First-principles data

| crystal | case | functional | remark | highest filled level relative to the wurtzite film's (aligned at the anions) [eV] | lowest empty level relative to the wurtzite film's (aligned at the anions) [eV] |
|---|---|---|---|---|---|
| AlN:Sc (33.3 cat%), layered hexagonal structure with the layers fixed flat | in-plane lattice fixed to that of wurtzite (0001) at -1% biaxial strain, one Al32Sc16N48 special quasirandom structure | HSE06 on r2SCAN+rVV10 geometries | not checked against measurements | 1.60 | -0.69 |
| Al0.67Sc0.33N:La (8.33 cat%), layered hexagonal structure with the layers fixed flat | in-plane lattice fixed to that of wurtzite (0001) at -1% biaxial strain, one Al28Sc16La4N48 special quasirandom structure | HSE06 on r2SCAN+rVV10 geometries | not checked against measurements | 0.77 | -0.90 |
| GaN:B (16.7 cat%), layered hexagonal structure with the layers fixed flat | in-plane lattice fixed to that of wurtzite (0001) at 0% biaxial strain, one Ga40B8N48 special quasirandom structure | HSE06 on r2SCAN+rVV10 geometries | not checked against measurements | 0.00 | -0.31 |
| GaN:Sc (50 cat%), layered hexagonal structure with the layers fixed flat | in-plane lattice fixed to that of wurtzite (0001) at +3% biaxial strain, one Ga24Sc24N48 special quasirandom structure | HSE06 on r2SCAN+rVV10 geometries | not checked against measurements | 0.38 | -0.30 |
| layered hexagonal AlN co-doped with 8.33 cat% Ca and 8.33 cat% Si, held flat | in-plane lattice fixed to that of wurtzite (0001) at 0% biaxial strain, one Al40Ca4Si4N48 special quasirandom structure | HSE06 on r2SCAN+rVV10 geometries | not checked against measurements | 0.79 | 0.66 |
| layered hexagonal (held flat) AlN with In on 16.7% of the cation sites | clamped to the wurtzite phase's (0001) plane at -2% biaxial strain, one quasi-random Al40In8N48 cell | HSE06 on r2SCAN+rVV10 geometries | not checked against measurements | 0.71 | 0.28 |
| AlN:Sc (41.7 cat%), layered hexagonal structure with the layers fixed flat | in-plane lattice fixed to that of wurtzite (0001) at +1% biaxial strain, one Al28Sc20N48 special quasirandom structure | HSE06 on r2SCAN+rVV10 geometries | not checked against measurements | 1.16 | -0.61 |
| layered hexagonal (held flat) AlN with Mg on 25% of the cation sites and Ta on 12.5% of the cation sites | clamped to the wurtzite phase's (0001) plane at 0% biaxial strain, one quasi-random Al30Mg12Ta6N48 cell | HSE06 on r2SCAN+rVV10 geometries | not checked against measurements | 0.41 | -0.75 |
| AlN:Sc (25 cat%), layered hexagonal structure with the layers fixed flat | in-plane lattice fixed to that of wurtzite (0001) at -2% biaxial strain, one Al36Sc12N48 special quasirandom structure | HSE06 on r2SCAN+rVV10 geometries | not checked against measurements | 1.64 | -0.50 |
| layered hexagonal (held flat) GaN with Sc on 41.7% of the cation sites | clamped to the wurtzite phase's (0001) plane at -1% biaxial strain, one quasi-random Ga28Sc20N48 cell | HSE06 on r2SCAN+rVV10 geometries | not checked against measurements | 0.96 | 0.11 |
| AlN:Gd (16.7 cat%), layered hexagonal structure with the layers fixed flat | in-plane lattice fixed to that of wurtzite (0001) at +3% biaxial strain, one Al40Gd8N48 special quasirandom structure | HSE06 on r2SCAN+rVV10 geometries | not checked against measurements; 4f levels left out | 1.09 | -0.19 |
| GaN:Gd (16.7 cat%), layered hexagonal structure with the layers fixed flat | in-plane lattice fixed to that of wurtzite (0001) at -1% biaxial strain, one Ga40Gd8N48 special quasirandom structure | HSE06 on r2SCAN+rVV10 geometries | not checked against measurements; 4f levels left out | 0.20 | -0.12 |
| AlN:Lu (33.3 cat%), layered hexagonal structure with the layers fixed flat | in-plane lattice fixed to that of wurtzite (0001) at -3% biaxial strain, one Al32Lu16N48 special quasirandom structure | HSE06 on r2SCAN+rVV10 geometries | not checked against measurements | 0.72 | -0.39 |
| layered hexagonal (held flat) AlN with La on 8.33% of the cation sites | clamped to the wurtzite phase's (0001) plane at -3% biaxial strain, one quasi-random Al44La4N48 cell | HSE06 on r2SCAN+rVV10 geometries | not checked against measurements | 0.40 | -0.70 |
| ZnO:Mg (50 cat%), layered hexagonal structure with the layers fixed flat | in-plane lattice fixed to that of wurtzite (0001) at -3% biaxial strain, one Zn24Mg24O48 special quasirandom structure | HSE06 on r2SCAN+rVV10 geometries | not checked against measurements | 0.11 | -0.06 |
| GaN:B (4.17 cat%), layered hexagonal structure with the layers fixed flat | in-plane lattice fixed to that of wurtzite (0001) at +2% biaxial strain, one Ga46B2N48 special quasirandom structure | HSE06 on r2SCAN+rVV10 geometries | not checked against measurements | 0.16 | 0.15 |
| AlN:Y (16.7 cat%), layered hexagonal structure with the layers fixed flat | in-plane lattice fixed to that of wurtzite (0001) at +2% biaxial strain, one Al40Y8N48 special quasirandom structure | HSE06 on r2SCAN+rVV10 geometries | not checked against measurements | 1.19 | -0.10 |
| layered-hexagonal ZnO with zero layer buckling imposed | epitaxial constraint: wurtzite-phase (0001), biaxial strain -2% | HSE06 on r2SCAN+rVV10 geometries | not checked against measurements | 0.33 | 0.64 |
| layered hexagonal (held flat) Al0.67Sc0.33N with B on 8.33% of the cation sites | clamped to the wurtzite phase's (0001) plane at 0% biaxial strain, one quasi-random Al28Sc16B4N48 cell | HSE06 on r2SCAN+rVV10 geometries | not checked against measurements | 0.59 | -0.34 |
| GaN:Y (8.33 cat%), layered hexagonal structure with the layers fixed flat | in-plane lattice fixed to that of wurtzite (0001) at -3% biaxial strain, one Ga44Y4N48 special quasirandom structure | HSE06 on r2SCAN+rVV10 geometries | not checked against measurements | -0.08 | -0.57 |
| Al0.75Sc0.25N:Y (8.33 cat%), layered hexagonal structure with the layers fixed flat | in-plane lattice fixed to that of wurtzite (0001) at +2% biaxial strain, one Al32Sc12Y4N48 special quasirandom structure | HSE06 on r2SCAN+rVV10 geometries | not checked against measurements | 1.07 | -0.48 |
| layered hexagonal (held flat) AlN with B on 16.7% of the cation sites | clamped to the wurtzite phase's (0001) plane at -1% biaxial strain, one quasi-random Al40B8N48 cell | HSE06 on r2SCAN+rVV10 geometries | not checked against measurements | 1.01 | -0.43 |
| Al0.75Sc0.25N:Ga (8.33 cat%), layered hexagonal structure with the layers fixed flat | in-plane lattice fixed to that of wurtzite (0001) at -1% biaxial strain, one Al32Sc12Ga4N48 special quasirandom structure | HSE06 on r2SCAN+rVV10 geometries | not checked against measurements | 1.56 | -0.46 |
| AlN:B (8.33 cat%), layered hexagonal structure with the layers fixed flat | in-plane lattice fixed to that of wurtzite (0001) at +2% biaxial strain, one Al44B4N48 special quasirandom structure | HSE06 on r2SCAN+rVV10 geometries | not checked against measurements | 1.01 | 0.37 |